DFT results

crystal & space group & case & functional & remark & result \\
\hline
Co$_4$LaCaP$_4$ & P4/mmm & neutral La-on-Co antisite defect (La$_{\mathrm{Co}}$), simulation box of 40 atoms & PBEsol+DMFT & - & largest lasting moment of a d shell in the paramagnet 0.365 μB; largest instantaneous moment of a d shell 1.407 μB \\
RuZr$_2$Sr$_3$O$_9$ & P4/mmm & neutral native Ru interstitial (Ru$_{\mathrm{i}}$), simulation box of 30 atoms & PBEsol+DMFT & - & largest lasting moment of a d shell in the paramagnet 0.951 μB; largest instantaneous moment of a d shell 1.613 μB \\
(100) NiMgO$_3$ surface & Pnma & film thickness 5.1 Å & PBEsol+DMFT & - & largest lasting moment of a d shell in the paramagnet 0.000 μB; largest instantaneous moment of a d shell 1.265 μB \\
Cu$_3$Ti$_2$ & I4/mmm & - & PBEsol+DMFT & - & largest lasting moment of a d shell in the paramagnet 0.390 μB; largest instantaneous moment of a d shell 1.703 μB; mass enhancement of the quasiparticles 1.370 \\
AuMnLa$_2$N & P4/mmm & - & PBEsol+DMFT & - & largest lasting moment of a d shell in the paramagnet 3.572 μB; largest instantaneous moment of a d shell 3.737 μB \\
V$_3$CaSb$_4$ & Fmmm & - & PBEsol+DMFT & - & largest lasting moment of a d shell in the paramagnet 0.590 μB; largest instantaneous moment of a d shell 2.006 μB \\
Fe$_{13}$Ge$_3$ & Pm$\bar{3}$m & - & PBEsol+DMFT & - & largest lasting moment of a d shell in the paramagnet 2.419 μB; largest instantaneous moment of a d shell 2.649 μB \\
CuPtCo & I4mm & - & PBEsol+DMFT & - & largest lasting moment of a d shell in the paramagnet 1.522 μB; largest instantaneous moment of a d shell 1.835 μB; mass enhancement of the quasiparticles 5.418 \\
(110) NiMn$_2$Cr surface & Fm$\bar{3}$m & film thickness 6.0 Å & PBEsol+DMFT & - & largest lasting moment of a d shell in the paramagnet 3.386 μB; largest instantaneous moment of a d shell 3.583 μB \\
NaH3Co2Mo2O10 & C2/m & Cu substituting for Co, 1 in 4 & PBEsol+DMFT & - & largest lasting moment of a d shell in the paramagnet 2.840 μB; largest instantaneous moment of a d shell 2.871 μB \\
Ta2CrS6 & C2/m & sheet, 2 layers & PBEsol+DMFT & - & largest lasting moment of a d shell in the paramagnet 2.725 μB; largest instantaneous moment of a d shell 3.048 μB \\
Pt$_6$CrSb & P4/mmm & neutral Cr vacancy defect (v$_{\mathrm{Cr}}$), simulation box of 32 atoms & PBEsol+DMFT & - & largest lasting moment of a d shell in the paramagnet 4.005 μB; largest instantaneous moment of a d shell 4.143 μB \\
RuCrMo$_2$N$_4$ & P3m1 & - & PBEsol+DMFT & - & largest lasting moment of a d shell in the paramagnet 0.308 μB; largest instantaneous moment of a d shell 1.926 μB \\
VNb$_2$CN$_2$ & P3m1 & - & PBEsol+DMFT & - & largest lasting moment of a d shell in the paramagnet 0.223 μB; largest instantaneous moment of a d shell 1.746 μB \\
Al$_2$NiCoIr$_2$Hf$_2$ & P$\bar{4}$m2 & - & PBEsol+DMFT & - & largest lasting moment of a d shell in the paramagnet 0.736 μB; largest instantaneous moment of a d shell 1.530 μB \\
(001) NiCo$_5$Mn$_6$ surface & Immm & film thickness 6.0 Å & PBEsol+DMFT & - & largest lasting moment of a d shell in the paramagnet 3.669 μB; largest instantaneous moment of a d shell 3.797 μB \\
A15 Cr$_3$Si & - & - & PBEsol+DMFT & - & largest lasting moment of a d shell in the paramagnet 0.165 μB; largest instantaneous moment of a d shell 1.920 μB \\
Zr6FeSi2 & P31m & neutral Fe-on-Si antisite, 27-atom cell & PBEsol+DMFT & - & largest lasting moment of a d shell in the paramagnet 0.448 μB; largest instantaneous moment of a d shell 1.869 μB \\
Fe4Co3Ni & Pmmm & - & PBEsol+DMFT & - & largest lasting moment of a d shell in the paramagnet 2.315 μB; largest instantaneous moment of a d shell 2.619 μB \\
PdSe & P4$_2$/mmc & - & PBEsol+DMFT & - & largest lasting moment of a d shell in the paramagnet 0.000 μB; largest instantaneous moment of a d shell 0.814 μB \\
NbAuAl & I4mm & - & PBEsol+DMFT & - & largest lasting moment of a d shell in the paramagnet 0.146 μB; largest instantaneous moment of a d shell 1.745 μB; mass enhancement of the quasiparticles 1.100 \\
(110) ZnPd$_2$Fe surface & P4/mmm & film thickness 5.9 Å & PBEsol+DMFT & - & largest lasting moment of a d shell in the paramagnet 2.929 μB; largest instantaneous moment of a d shell 3.007 μB \\
Ni$_3$Pt$_2$Co & P$\bar{3}$m1 & - & PBEsol+DMFT & - & largest lasting moment of a d shell in the paramagnet 1.629 μB; largest instantaneous moment of a d shell 1.922 μB; mass enhancement of the quasiparticles 3.366 \\
NiWO4 & P2/c & Cl substituting for O (next to 1 Ni and 2 W), 1 in 16 & PBEsol+DMFT & not the ground state & largest lasting moment of a d shell in the paramagnet 1.865 μB; largest instantaneous moment of a d shell 1.908 μB \\
GaPt$_{12}$Mn$_3$ & P4/mmm & - & PBEsol+DMFT & - & largest lasting moment of a d shell in the paramagnet 3.881 μB; largest instantaneous moment of a d shell 3.996 μB \\
Zr2NbCN2 & I4/mmm & - & PBEsol+DMFT & - & largest lasting moment of a d shell in the paramagnet 0.103 μB; largest instantaneous moment of a d shell 1.644 μB \\
Pt$_9$FeZr$_2$ & P4/mmm & W at the Zr position (W$_{\mathrm{Zr}}$), 1 of 4 replaced & PBEsol+DMFT & not the ground state & largest lasting moment of a d shell in the paramagnet 3.055 μB; largest instantaneous moment of a d shell 3.156 μB \\
(001) GaPt$_3$Fe surface & C2/c & film thickness 4.4 Å & PBEsol+DMFT & - & largest lasting moment of a d shell in the paramagnet 2.983 μB; largest instantaneous moment of a d shell 3.108 μB \\
NaMnSi2O6 & C2/c & (001) surface, 10.4 Å film & PBEsol+DMFT & - & largest lasting moment of a d shell in the paramagnet 3.927 μB; largest instantaneous moment of a d shell 4.007 μB \\
VPd3 & Pm-3m & (111) surface, 4.4 Å film & PBEsol+DMFT & - & largest lasting moment of a d shell in the paramagnet 2.068 μB; largest instantaneous moment of a d shell 2.653 μB \\
layered perovskite Sr2RuO4 & I4/mmm & - & PBEsol+DMFT & - & largest lasting moment of a d shell in the paramagnet 0.836 μB; largest instantaneous moment of a d shell 1.729 μB \\
(110) Al$_3$CuRu surface & I4mm & film thickness 4.4 Å & PBEsol+DMFT & - & largest lasting moment of a d shell in the paramagnet 0.115 μB; largest instantaneous moment of a d shell 1.421 μB; mass enhancement of the quasiparticles 1.102 \\